Calculated properties

Co4ZnIn3 (P4/mmm) by r²SCAN => bulk modulus B 160 GPa
LuPt7 (Fm-3m) by PET-OMAD-S (machine-learned potential) => bulk modulus B 215 GPa
BaPbCl (R-3m) by SevenNet-0+D3(BJ) (machine-learned potential) => bulk modulus B 31 GPa
InHF2 (P63/mmc) by Hartree-Fock => bulk modulus B 14 GPa
titanium monoboride (I41/amd) by PET-OMat-S (machine-learned potential) => bulk modulus B 195 GPa
Cd4AsSe2I (Aem2) by MACE-MPA-0+D3(BJ) (machine-learned potential) => bulk modulus B 38 GPa
VSi4 (Im-3m) by r²SCAN => bulk modulus B 131 GPa
WGe (P4/nmm) by MACE-MPA-0 (machine-learned potential) => bulk modulus B 212 GPa
CsCdAs3O6 (R3) by GGA-PBEsol => bulk modulus B 26 GPa
BaCaAu2As2 (P-3m1) by PET-OMat-S (machine-learned potential) => bulk modulus B 57 GPa
TaPt2 (Fd-3m) by MACE-MPA-0 (machine-learned potential) => bulk modulus B 237 GPa
Ru4Ni5 (I4/mmm), lattice fixed to that of Fe4Ni5 by GGA-PBEsol => bulk modulus B 413 GPa
Fe3Co3Pd2 (P4mm) by MACE-MPA-0 (machine-learned potential) => bulk modulus B 167 GPa
MgZrPd2 (P63/mmc) by PET-MAD-S 1.6 (machine-learned potential) => bulk modulus B 111 GPa
ZrNbSi2Sb2 (P4mm), on the lattice of ZrNbSi2As2 by GGA-PBEsol => bulk modulus B 217 GPa
NiB4 (R-3m) by PET-OMat-S (machine-learned potential) => bulk modulus B 241 GPa
HfSn2S2Se4 (Cm) by PET-OMat-S+D3(BJ) (machine-learned potential) => bulk modulus B 37 GPa
In5AlSb3As3 (P3m1), on the lattice of Ga5AlSb3As3 by MACE-MPA-0 (machine-learned potential) => bulk modulus B 98 GPa
Mn7Ru (Im-3m) by GGA-PBEsol => bulk modulus B 184 GPa
Mg2La2Sb2C (I4/mmm) by MACE-MPA-0 (machine-learned potential) => bulk modulus B 62 GPa
LiSbO2 (P21/m) by MACE-MPA-0+D3(BJ) (machine-learned potential) (remark: doubtful: it relaxed to a cell whose proportions differ from the given one's by over 8%) => bulk modulus B 36 GPa
Ca6SO2Br6 (P-31m) by r2SCAN+D3(BJ) => bulk modulus B 27 GPa
BaMgAgGa (R3m) by PET-OMAD-S (machine-learned potential) => bulk modulus B 33 GPa
MgZrNi2 (P42/mmc) by PET-OMat-S (machine-learned potential) => bulk modulus B 97 GPa
Cs2InH5 (P4/mmm) by r²SCAN => bulk modulus B 17 GPa
AgAuZnSiTe4 (I-4) by GGA-PBEsol => bulk modulus B 53 GPa
MgCo2B2 (I4/mmm) by HSE => bulk modulus B 184 GPa
BaCaAg4Ge2S8 (P222) by PET-OMAD-S (machine-learned potential) => bulk modulus B 47 GPa
CoGa3 (P42/mnm) by GGA-PBEsol => bulk modulus B 116 GPa
NbIr2Co (Ama2) by SevenNet-0 (machine-learned potential) => bulk modulus B 268 GPa
MgSn3S4 (R-3m), lattice fixed to that of MgPb3S4 by r²SCAN => bulk modulus B 49 GPa
ThSeF2 (Pmmn) by SevenNet-l3i5 (machine-learned potential) => bulk modulus B 110 GPa